Formula	Functional	Remark	Exchange rate per path for step descent at 25 °C [s⁻¹]	Exchange rate per path for step descent at 100 °C [s⁻¹]	Exchange rate per path for step descent at 250 °C [s⁻¹]	Exchange rate per path for step descent at 400 °C [s⁻¹]
single Ni adatom at a square-microfacet (A-type) step on the Ir(111) surface	transition-state theory on r²SCAN+rVV10	this method missed its lab check on barriers; functionals disagree on its spin; the prefactor is assumed, and may be tenfold off	0.00047	0.70	2900	290000